Formula	Symmetry	System	Theory	Remark	Result
K2Hg2STeSe	Cm	-	DFT (PBEsol)	-	m_h* (harmonic average over directions) 0.321 mₑ
Ca2TiO4	P4122	+1% uniaxial strain along [001]	r2SCAN meta-GGA	doubtful	m_h* (harmonic average over directions) 2.113 mₑ
chalcopyrite AgGaS2	I-42d	-1.6% biaxial strain in the (100) plane	SG4	-	m_h* (harmonic average over directions) 0.416 mₑ
In₂Sc₂N₃F₃	C2, no. 5	-	LAK	doubtful	m_h* (harmonic average over directions) 2.835 mₑ
SbN₉	R3̄, no. 148	-	HSE06+D3	doubtful	m_h* (harmonic average over directions) 1.522 mₑ
cadmium diphosphide	Pna2₁, no. 33	+2% (100) biaxial strain	DFT (PBEsol)	-	m_h* (harmonic average over directions) 0.512 mₑ; E_strained − E_unstrained 5.183 meV atom⁻¹; avg. in-plane stress (+ = tension) 1.809 GPa
WGeO4	Pnna	-2% biaxial strain in the (001) plane	DFT (PBEsol)	-	m_h* (harmonic average over directions) 2.679 mₑ; E_strained − E_unstrained 6.190 meV atom⁻¹; avg. in-plane stress (+ = tension) -3.671 GPa
barium metasilicate	Pm3̄m, no. 221	with the lattice vectors of SrSiO₃	DFT-LDA	-	m_h* (harmonic average over directions) 0.662 mₑ
ZnMg₂Se₂Te	Cmc2₁, no. 36	-	LMBJ	-	m_h* (harmonic average over directions) 0.681 mₑ
Al4SiC4	P63mc	-3% biaxial strain in the (0001) plane	r2SCAN meta-GGA	-	m_h* (harmonic average over directions) 1.021 mₑ; E_strained − E_unstrained 33.49 meV atom⁻¹; avg. in-plane stress (+ = tension) -16.93 GPa
C₆H₁₁NO₂	Pna2₁, no. 33	at a pressure of 4 GPa	r2SCAN meta-GGA	-	m_h* (harmonic average over directions) 1.722 mₑ
BiAcK₂S₄	P2/m, no. 10	-	HSE06 hybrid DFT	doubtful	m_h* (harmonic average over directions) 1.112 mₑ
zinc aluminate spinel	Fd3̄m, no. 227	+3.6% (111) biaxial strain	GLLB-SC	-	m_h* (harmonic average over directions) 1.033 mₑ
Be₃Hg₂SSe₄	R3m, no. 160	-	r2SCAN meta-GGA	-	m_h* (harmonic average over directions) 0.264 mₑ
Cu₂TeBr₆	R3̄, no. 148	-	TM	doubtful	m_h* (harmonic average over directions) 2.287 mₑ
PbTl₂HgBr₄	C2/m, no. 12	-1% (100) biaxial strain	WC	-	m_h* (harmonic average over directions) 0.459 mₑ
CaGa4O7	C2/c	+1.5% uniaxial strain along [010], other dimensions held	r2SCAN meta-GGA	doubtful	m_h* (harmonic average over directions) 1.817 mₑ
β-triberyllium dinitride	-	-1.5% (0001) biaxial strain	DFT (PBEsol)	-	m_h* (harmonic average over directions) 0.789 mₑ; E_strained − E_unstrained 6.289 meV atom⁻¹; avg. in-plane stress (+ = tension) -9.350 GPa
KAg3ZnC6N6	P312	-	DFT (PBEsol)	doubtful: it relaxed to a cell whose proportions differ from the given one's by over 8%	m_h* (harmonic average over directions) 0.749 mₑ
C₈H₇BrO₂	P1̄, no. 2	-1% (001) biaxial strain	rVV10	doubtful	m_h* (harmonic average over directions) 2.699 mₑ
Ba2TlPCl2	P-6m2	+4.5% biaxial strain in the (0001) plane, other dimensions held	r2SCAN meta-GGA	doubtful	m_h* (harmonic average over directions) 5.659 mₑ
TaAlMg₂O₆	R3, no. 146	-	r2SCAN meta-GGA	-	m_h* (harmonic average over directions) 1.723 mₑ; Voigt–Reuss–Hill shear modulus 115.1 GPa; VRH-averaged elastic modulus E 290.5 GPa; single-crystal elastic constant C11 372.8 GPa; single-crystal elastic constant C12 136.9 GPa
IF3	P-1	-	r2SCAN+D3(BJ)	-	m_h* (harmonic average over directions) 1.525 mₑ
CuBS₂	P2₁, no. 4	-	DFT-LDA	-	m_h* (harmonic average over directions) 1.539 mₑ